DFT results

When AgZn$_4$ in No. 71 is calculated with r2SCAN, the nearest neighbours (Zn–Zn) is 2.62 Å and the nearest neighbours (Ag–Zn) is 2.72 Å.

When Sc$_2$SnS in No. 166 is calculated with r2SCAN, the nearest neighbours (Sc–S) is 2.56 Å and the nearest neighbours (Sc–Sn) is 3.03 Å.

We ran r2SCAN on Ca$_2$Au$_3$Al$_4$Ge in No. 115 and found that its nearest neighbours (Au–Al) is 2.48 Å, its nearest neighbours (Al–Ge) is 2.61 Å and its nearest neighbours (Ca–Al) is 3.30 Å.

When Rb7NaZn2O6 in P-1 is calculated with r2SCAN, the nearest neighbours (Zn–O) is 1.88 Å, the nearest neighbours (Na–O) is 2.36 Å and the nearest neighbours (Rb–O) is 2.66 Å.

We ran r2SCAN+rVV10 on OsC$_3$O$_3$Cl$_2$ in No. 12 and found that its nearest neighbours (C–O) is 1.14 Å, its nearest neighbours (Os–C) is 1.88 Å and its nearest neighbours (Os–Cl) is 2.42 Å.

We ran r2SCAN on Ti$_5$Sn$_2$ in No. 12 and found that its nearest neighbours (Ti–Sn) is 2.86 Å and its nearest neighbours (Ti–Ti) is 2.86 Å.

We ran r2SCAN on Sc$_8$PtAl$_2$ in No. 71 and found that its nearest neighbours (Sc–Pt) is 2.65 Å, its nearest neighbours (Sc–Al) is 2.99 Å and its nearest neighbours (Sc–Sc) is 3.05 Å.

We ran r2SCAN on Sc$_2$Te in No. 139 and found that its nearest neighbours (Sc–Sc) is 2.91 Å and its nearest neighbours (Sc–Te) is 2.94 Å.

When CoRuF$_5$ in No. 15 is calculated with r2SCAN+U, the nearest neighbours (Co–F) is 1.96 Å and the nearest neighbours (Ru–F) is 1.96 Å.

We ran r2SCAN+rVV10 on Rb$_2$Li$_2$NpTe$_4$ in No. 12 and found that its nearest neighbours (Li–Te) is 2.75 Å, its nearest neighbours (Np–Te) is 3.05 Å and its nearest neighbours (Rb–Te) is 3.69 Å.

When Zr$_6$TiRh$_5$ in No. 71 is calculated with r2SCAN, the nearest neighbours (Zr–Rh) is 2.78 Å and the nearest neighbours (Zr–Ti) is 2.89 Å.

We ran r2SCAN+U on SmUO4 in R-3m and found that its nearest neighbours (U–O) is 2.13 Å and its nearest neighbours (Sm–O) is 2.42 Å.

We ran r2SCAN+U on Ba$_2$CePuO$_6$ in No. 14 and found that its nearest neighbours (Pu–O) is 2.23 Å, its nearest neighbours (Ce–O) is 2.25 Å and its nearest neighbours (Ba–O) is 2.70 Å.

When ZrNb$_2$V$_9$ in No. 166 is calculated with r2SCAN, the nearest neighbours (V–V) is 2.44 Å, the nearest neighbours (Nb–V) is 2.86 Å and the nearest neighbours (Zr–V) is 3.01 Å.

When TiNbGe in I4/mmm is calculated with r2SCAN, the nearest neighbours (Ti–Ge) is 2.61 Å and the nearest neighbours (Nb–Nb) is 2.67 Å.

We ran r2SCAN on BaMg$_4$Au$_2$ in No. 136 and found that its nearest neighbours (Mg–Au) is 2.84 Å and its nearest neighbours (Ba–Au) is 3.41 Å.

We ran r2SCAN+rVV10 on CsNaGe$_2$Cl$_6$ in No. 15 and found that its nearest neighbours (Ge–Cl) is 2.28 Å, its nearest neighbours (Na–Cl) is 2.71 Å and its nearest neighbours (Cs–Cl) is 3.44 Å.

When Ti5NbFe4 in P4/mmm is calculated with r2SCAN, the nearest neighbours (Ti–Fe) is 2.53 Å and the nearest neighbours (Ti–Nb) is 2.89 Å.

When La2NiS in Cmcm is calculated with r2SCAN, the nearest neighbours (Ni–Ni) is 2.60 Å and the nearest neighbours (La–S) is 2.91 Å.

We ran r2SCAN on LaY4Al2 in R-3m and found that its nearest neighbours (Y–Al) is 2.98 Å and its nearest neighbours (La–Al) is 3.36 Å.

We ran r2SCAN on Y$_3$Ir$_2$Si$_3$ in No. 63 and found that its nearest neighbours (Ir–Si) is 2.42 Å and its nearest neighbours (Y–Si) is 2.90 Å.

We ran r2SCAN on LuMn$_4$Al$_8$ in No. 139 and found that its nearest neighbours (Mn–Mn) is 2.53 Å, its nearest neighbours (Mn–Al) is 2.56 Å and its nearest neighbours (Lu–Al) is 3.01 Å.

When Ti$_4$Si$_2$CN in No. 164 is calculated with r2SCAN, the nearest neighbours (Ti–C) is 2.10 Å, the nearest neighbours (Ti–N) is 2.10 Å and the nearest neighbours (Ti–Si) is 2.66 Å.

We ran r2SCAN+rVV10 on CsLa2AgS4 in Cmcm and found that its nearest neighbours (Ag–S) is 2.53 Å, its nearest neighbours (La–S) is 2.87 Å and its nearest neighbours (Cs–S) is 3.38 Å.